Calculated properties

compound, case, theory, remark, result
"Ru (0001), bare", "reaction [C4H9S]* + Ru(acac)3 → acac* + [C4H9S]Ru(acac)2 (Ru(acac)3 = tris(acetylacetonato)ruthenium) at a full inhibitor layer of butanethiol (bound by BuSH → C4H9S* + ½ H2; 5.7 per nm²), slab cell with a surface area of 1.57 nm²", r2SCAN+rVV10, "not checked against measurements; a surface atom is drawn up, over an unknown barrier; an inhibitor lifts off the surface, over an unknown barrier; includes a rearrangement of the surface; its electronic state is in doubt; the top may be a constrained point on the way into the layer", apparent barrier (transition state vs. separated reactants) 6.87 eV
"distorted cubic TaN(100), bare", "reaction SiMe2(NMe2)2 → SiMe2(NMe2)* + NMe2* (SiMe2(NMe2)2 = bis(dimethylamino)dimethylsilane), slab cell with a surface area of 1.54 nm²", RPBE//r2SCAN+rVV10, not checked against measurements; a structure isn't fully relaxed; its electronic state is in doubt; the ideal slab's distortion is peculiar to this cell, ΔE_rxn (separated reactants → adsorbed products) 0.33 eV
"W (110), bare", "reaction TaCl5 → TaCl4* + Cl* at a full inhibitor layer of aniline (bound by aniline → C6H6N* + ½ H2; 2.7 per nm²), less one molecule per cell,, 10 Pa gas pressure, 1.48 nm² cell", transition-state theory on optB88-vdW//r2SCAN+rVV10, not checked against measurements; with estimated vibrations, "activation energy for reaction out of the adsorbed state from the Arrhenius equation at 400 °C 0.66 eV; log10 of the surface reaction rate constant relative to the adsorbed state, k in s⁻¹, T = 400 °C 8.3; log10 of the reverse rate constant in s⁻¹ at 400 °C 13.0; log10(forward TOF / s⁻¹) at 400 °C, without the back reaction 4.0"
amorphous MoO3 with 4.1 OH/nm² (model of the native oxide on Mo), "reaction O-H* + Ru(PhEt)(Et-chd) → O-Ru(PhEt)(Et-chd·H)* (Ru(PhEt)(Et-chd) = (1-ethyl-1,4-cyclohexadiene)(ethylbenzene)ruthenium), 10 Pa gas pressure, 1.46 nm² cell", transition-state theory on rev-vdW-DF2//r2SCAN+rVV10, "this method missed its lab check on sticking probabilities; a lower path may exist; an upper limit; from a constrained structure, not a true saddle; one patch of a glass that a learned potential made; with estimated vibrations", "log10 of the surface reaction rate constant relative to the adsorbed state, k in s⁻¹, T = 250 °C -4.1"
amorphous Al2O3 surface with an OH density of 7.2 nm⁻², "MoO2Cl2 adsorbed on a full inhibitor layer of trimethoxy(phenyl)silane (bound by SiPh(OMe)3 + H* → SiC8H11O2* + CH4O; 1.8 per nm²), slab cell with a surface area of 1.11 nm²", r2SCAN+rVV10, not checked against measurements; one patch of a glass that a learned potential made; the slab has a lower form, "molecular E_ads, negative for exothermic adsorption -0.85 eV"
amorphous HfO2 with 6.7 OH per nm², "reaction [C4H9S]* + ZrCp(NMe2)3 → NMe2* + [C4H9S]Zr(C5H5)(NMe2)2 (ZrCp(NMe2)3 = (cyclopentadienyl)tris(dimethylamido)zirconium) at a full inhibitor layer of butanethiol (bound by BuSH + OH* → C4H9S* + H2O; 3.3 per nm²), 1.19 nm² cell, gas at 10 Pa", transition-state theory on ωB97M-V//r2SCAN+rVV10, "not checked against measurements; from a constrained structure, not a true saddle; one patch of a glass that a learned potential made; with estimated vibrations", "log10 of the net rate per site in s⁻¹ at 150 °C, for this reaction in the absence of competing ones -7.8; log10 of the net rate per site in s⁻¹ at 250 °C, for this reaction in the absence of competing ones -7.3; log10 of the net rate per site in s⁻¹ at 350 °C, for this reaction in the absence of competing ones -7.0"
bare Mo(110) surface relative to amorphous HfO2 with 6.7 OH nm⁻², "initial uptake of Mo(CO)6 with no inhibitor, 10 Pa precursor partial pressure", transition-state theory on r2SCAN+rVV10 (no better than guessing on published processes), "this method missed its lab check on sticking probabilities; first steps on ideal surfaces, not a film's selectivity; one patch of a glass that a learned potential made; this approach missed its lab check on selectivity; uptake on Mo(110) may be too high", log10[uptake rate on Mo(110) / uptake rate on HfO2] at 150 °C 9.0; log10[uptake rate on Mo(110) / uptake rate on HfO2] at 250 °C 8.1; log10[uptake rate on Mo(110) / uptake rate on HfO2] at 350 °C 7.4
bare Cu(111) surface relative to amorphous SiO2 with 4.1 OH nm⁻², "initial uptake of Co(CO)3(NO) with no inhibitor, 10 Pa precursor partial pressure", transition-state theory on r2SCAN+rVV10 (no better than guessing on published processes), "this method missed its lab check on sticking probabilities; first steps on ideal surfaces, not a film's selectivity; one patch of a glass that a learned potential made; the limits are for a further step that takes 1 s or no time; the slab has a lower form; this approach missed its lab check on selectivity", "lower bound on the uptake rate on Cu(111) relative to that on SiO2 at 250 °C, as log10 11.2; lower bound on the uptake rate on Cu(111) relative to that on SiO2 at 350 °C, as log10 8.7; maximum log10 ratio of uptake rates, Cu(111) over SiO2, at 250 °C (upper bound) 12.6; maximum log10 ratio of uptake rates, Cu(111) over SiO2, at 350 °C (upper bound) 11.0"
"Si0.5Ge0.5(100), with OH on each dimer's Si and H on its Ge, on alternate sides of the row versus amorphous HfO2 with 6.7 OH per nm²", "initial uptake of tetrakis(dimethylamido)hafnium with no inhibitor, 10 Pa precursor partial pressure", transition-state theory on ωB97M-V//r2SCAN+rVV10 (no better than guessing on published processes), "r2SCAN+rVV10 missed its lab check on sticking probabilities; first steps on ideal surfaces, not a film's selectivity; one patch of a glass that a learned potential made; this approach missed its lab check on selectivity; uptake on hydroxylated SiGe may be too high", log10 of the uptake rate on hydroxylated SiGe over that on HfO2 at 150 °C 0.0; log10 of the uptake rate on hydroxylated SiGe over that on HfO2 at 250 °C 0.0; log10 of the uptake rate on hydroxylated SiGe over that on HfO2 at 350 °C 0.0
"Cu (111), bare", "reaction HfCl4 → HfCl3* + Cl* at a full inhibitor layer of 1,3-diisopropylimidazol-2-ylidene (bound by IiPr → IiPr*; 1.3 per nm²), slab cell with a surface area of 1.48 nm²", rev-vdW-DF2//r2SCAN+rVV10, not checked against measurements, ΔE_rxn (separated reactants → adsorbed products) -0.61 eV
bare (100) face of TiN, "MoCl5 adsorbed on a full inhibitor layer of 1,2-ethanedithiol (bound by ethanedithiol → C2H5S2* + ½ H2; 3.4 per nm²), less one molecule per cell,, 10 Pa gas pressure, 1.78 nm² cell", transition-state theory on r2SCAN+rVV10, not checked against measurements; the reference layer relaxed to a lower form; with estimated vibrations, "log10(equilibrium coverage) of the molecularly adsorbed species at 400 °C, as a fraction of sites and with reactions neglected 0.0"
"hydroxylated hexagonal La2O3(0001), with 10.0 OH per nm²", "reaction MoO2Cl2 → MoO2Cl* + Cl* at a full inhibitor layer of butanethiol (bound by BuSH + OH* → C4H9S* + H2O; 5.8 per nm²), less one molecule per cell,, 1.20 nm² cell, gas at 10 Pa", transition-state theory on rev-vdW-DF2//r2SCAN+rVV10, "not checked against measurements; from a constrained structure, not a true saddle; the slab has a lower form; the surface has many forms, and lower ones may exist; the top may be a constrained point on the way into the layer; the top of the way in, as none of the reaction's own was located; with estimated vibrations", "log10 of the surface reaction rate constant relative to the adsorbed state, k in s⁻¹, T = 400 °C 9.7"